Simulation summary

| Formula | System | Functional | Remark | E_TS − E(separately adsorbed products) [eV] |
|---|---|---|---|---|
| Cl loss from adsorbed SiHCl3 to give SiHCl2* and Cl* on Co/Si-terminated CoSi(100) with 20.5 atoms/nm² of predeposited Co | supercell area of 1.17 nm² | r²SCAN+rVV10//rev-vdW-DF2 | the same calculation in rev-vdW-DF2 missed its lab check on clean surfaces' barriers; the energy of spin polarization is rev-vdW-DF2's; an adsorbed state may be short-lived; the slab's lower magnetic state isn't used; further bonds break past the saddle | 2.99 |